{"formula": "dissociative electron ionisation of isolated Rh(PH3) (products: Rh⁺, PH3, 2 e⁻)", "xc": "CCSD(T)//ωB97X-D3(BJ)", "remark": "not checked against measurements; an atom's spin-orbit lowering may be too small", "thermodynamic threshold (T = 0 K) [eV]": 9.27}
{"formula": "the aqueous cleavage of the Hf-N bond of Hf(OH)3-NH2 (a cluster model of the oxidised surface of a nitride of Hf) by HF", "case": "3 further explicit waters, etchant at 1 mol/L, a path on which the metal first binds the new group", "xc": "B3LYP-D4/C-PCM", "remark": "this method missed its lab check; the metal has fewer neighbors than in many solids, so may react far more easily than its film; the metal may hold too few waters; ωB97M-V's barriers on metals are below measured ones", "free-energy increase ΔG at 25 °C between the two states identified by ωB97M-V as setting the barrier [kJ mol⁻¹]": 53.1}
{"formula": "the gas-phase addition RuOF4 + H2O → Ru(OH)2F4", "xc": "ωB97M-V//ωB97X-D3(BJ)", "remark": "spin-contaminated", "κ(Eckart, 100 °C) at the highest triplet-path TS": 2.4, "κ(Eckart, 200 °C) at the highest triplet-path TS": 1.7, "κ(Eckart, 300 °C) at the highest triplet-path TS": 1.4, "κ(Eckart, 400 °C) at the highest triplet-path TS": 1.3}
{"formula": "SiO2/strained-Si0.75Ge0.25(110) (in-plane lattice constant of Si)", "case": "O atom (bonded to 2 Si at 1.62 Å with an angle of 147°; 1.6 Å from the defect's centre; 1.9 Å into the amorphous SiO2 from the interface) at a Si dangling bond (backed by two O and one Si) (charge 0; spin moment 1 μB; 1.4 Å into the amorphous SiO2 from the interface) in a stack", "xc": "r2SCAN ΔSCF on HSE06 geometries", "remark": "atoms' shifts narrowly missed their lab check; one small model of the interface; the mean of any spin-split line", "core-level shift (CLS) of O 1s from its mean binding energy inside the pristine (defect-free) amorphous SiO2 [eV]": -0.81}